Calculated properties

| crystal | case | method | remark | result |
|---|---|---|---|---|
| Mo_6 on clean β-Mo$_2$N(001) | lowest form found, unreacted with the surface | RPBE | the same calculation in r2SCAN+rVV10 missed its lab check; rests on an intact structure that is metastable against reacting with the surface | energy to split into adsorbed clusters of 4 and 2 atoms 1.55 eV; energy to split into adsorbed clusters of 3 and 3 atoms 2.13 eV |
| a 6-atom Fe cluster on monolayer WSe2 | lowest form found, unreacted with the surface | HSE06+D3(BJ)//r2SCAN+rVV10 | the same calculation in r2SCAN+rVV10 missed its lab check; a much lower form may have been missed; rests on an intact structure that is metastable against reacting with the surface | energy to split into adsorbed clusters of 4 and 2 atoms 2.85 eV |